DFT results

We ran DFT (PBE) on the (100) surface of HfNb3N4 (space group Imm2) (6.0 Å film) and found that its E_vac − E_F is 3.84 eV.